Computed values

1. pre-reaction complex of the gas-phase insertion ScBr3 + SiF2 → Sc(SiBrF2)Br2, multiplicity = 1: ωB97X-D3(BJ) scandium–bromine distance for the bond that the reaction cleaves 2.54 Å, Mayer bond order (MBO) of the Sc–Br bond cleaved during the reaction 0.70, Sc–Si distance (bond formed in the reaction) 3.25 Å, Mayer bond order for the scandium–silicon bond established in the course of the reaction 0.04, Si–Br distance (bond formed in the reaction) 2.65 Å, Mayer bond order for the silicon–bromine bond established in the course of the reaction 0.51
2. initial complex formed between ScBr2Cl and HCl in the gas phase before protolytic cleavage to ScBrCl2 and HBr, multiplicity = 1: ωB97X-D3(BJ) scandium–bromine distance for the bond that the reaction cleaves 2.45 Å, Mayer bond order (MBO) of the Sc–Br bond cleaved during the reaction 1.00, hydrogen–chlorine distance for the bond that the reaction cleaves 1.30 Å, Mayer bond order (MBO) of the H–Cl bond cleaved during the reaction 0.91, Sc–Cl distance (bond formed in the reaction) 2.64 Å, Mayer bond order for the scandium–chlorine bond established in the course of the reaction 0.39